compound  symmetry  method  result
tetragonal CsLi₃Cl₄  #119  HSE06 hybrid DFT  calculated minimum direct energy gap 6.95 eV
rhombohedral CsSbSe₂  #166  r2SCAN meta-GGA  magnetization M 0.00 μ_B/atom
cubic PdPtAl₂  #225  r2SCAN meta-GGA  flat-surface absorptance averaged over the solar spectrum 26 %; localized surface plasmon resonance quality factor −ε_1/ε_2 at 800 nm 7.80; R(800 nm) 95 %; visible light transmittance of a film 10 nm thick 68 %; variation of reflectance R with polarisation at 800 nm 0 points; intermediate-to-maximum principal plasma frequency ratio 1
tetragonal LiTlS  #129  r2SCAN+rVV10  volume per atom 21.4 A^3/atom
Nb2CSb2  R-3m  r2SCAN meta-GGA  flat-surface absorptance averaged over the solar spectrum 42 %; localized surface plasmon resonance quality factor −ε_1/ε_2 at 633 nm 0.00; R(633 nm) 54 %; visible light transmittance of a film 10 nm thick 20 %
tetragonal KClF  #139  r2SCAN+rVV10  heat of formation -2.08 eV per atom
GeI2  Pnma  r2SCAN meta-GGA  r2SCAN-calculated ε_inf 7.51
ReAlSi  Ibam  r2SCAN meta-GGA  heat of formation -0.49 eV per atom
hexagonal KBeSb  #187  DD-RSH-CAM with spin-orbit coupling  calculated excess of the smallest direct bandgap over the fundamental bandgap at the DD-RSH-CAM level 0.51 eV
Ca2Cu  Pnma  r2SCAN+rVV10  heat of formation -0.07 eV per atom
monoclinic Hg₂PCl₂  #12  HSE06 hybrid DFT  calculated minimum direct energy gap 3.21 eV
tetragonal AgSnF₅  #82  r2SCAN+rVV10  heat of formation -2.26 eV per atom
monoclinic La₆Ge₂I₅Br₂  #12  r2SCAN+rVV10  signed spin polarisation of the current (majority +, minority −) 0.0 %; rms electron velocity at the Fermi level 3.54 10⁵ m/s; min. plasma freq. over all directions 0.33 eV; ρλ product 68.5 10⁻¹⁶ Ω m²; ρλ along the best axis 33.2 10⁻¹⁶ Ω m²; maximum plasma frequency 2.38 eV
KMgH3  Pm-3m  r2SCAN meta-GGA  calculated minimum direct energy gap 5.30 eV
tetragonal Cu₂FeGaS₄  #82  HSE06 hybrid DFT  calculated band gap E_g 1.25 eV
cubic K₃SbS₄  #217  HSE06 with spin-orbit coupling  calculated band gap E_g 3.36 eV
rhombohedral perovskite CsGeCl₃  -  G₀W₀@r2SCAN  lowest direct E_g^QP (G0W0 from r2SCAN) 3.38 eV; E_g,dir − E_g (G0W0 on r2SCAN) 0.00 eV
orthorhombic HfTiSi₄  #38  r2SCAN meta-GGA  volume per atom 15.2 A^3/atom
trigonal TlSc(SO₄)₂  #164  r2SCAN+rVV10  volume per atom 15.4 A^3/atom
orthorhombic CuHgAlS₃  #25  HSE06 hybrid DFT  magnetization M 0.00 μ_B/atom
tetragonal Sr₂AlSbO₆  #87  DD-r2SCANH with spin-orbit coupling  E_g^dir − E_g (DD-r2SCANH) 0.00 eV
HfZrCu  P4/nmm  isotropic Eliashberg theory in r2SCAN  T_c (isotropic Migdal–Eliashberg) 0.0 K
Zr2PH2  P-3m1  anisotropic Eliashberg theory in PBEsol  T_c (aniso. Eliashberg) 0.3 K
orthorhombic Mn₈Be₃B₆  #65  r2SCAN meta-GGA  modulus of elasticity in shear 145.4 GPa; Young's modulus E 335 GPa